When C4H8N10O4 [P21/c] is calculated with r2SCAN+rVV10, the elastic constant C44 is 24.0 GPa, the elastic constant C55 is 17.8 GPa, the elastic constant C66 is 12.7 GPa, the elastic constant C15 is -6.6 GPa, the elastic constant C25 is -21.3 GPa and the elastic constant C35 is -15.5 GPa.